Formula  Symmetry  Case  Theory  CO adsorption energy (BEEF-vdW) [eV]
Ti8P9  C2/m  (13-1) surface  BEEF-vdW, on RPBE's structures  -0.91
orthorhombic PtSi(010)  Pnma  slab: large  BEEF-vdW, on RPBE's structures  -0.72
γ-Nb4N3(100)  I4/mmm  -  BEEF-vdW, on RPBE's structures  -2.18